Computed values

r²SCAN ΔSCF on r²SCAN+rVV10 geometries predicts that a surface Cu atom (bonded to H and 9 Cu, and to Si of the adsorbate; level with the adsorbate-free surface's top heavy atom; one of 2 alike) beside intact adsorbed SiH3(NEt2) on bare Cu(111) (coverage 1.14 per nm²) (remark: its lab check passed, but had no case like this) has a Cu 2p3/2 binding energy (referenced to the Fermi level, calibrated to one measured line) of 933.38 eV, a Cu 2p3/2 CLS relative to the substrate component of 0.58 eV, a Cu 2p3/2 initial-state shift vs. the substrate line of 0.78 eV and a final-state contribution to the Cu 2p3/2 core-level shift relative to the substrate peak of -0.20 eV.